DFT results

According to derived from the RPA on the volume (on r2SCAN's orbitals), Al2Th2C3 in Pnnm has a Th mass concentration at the RPA equilibrium volume of 6.98 g/cm³.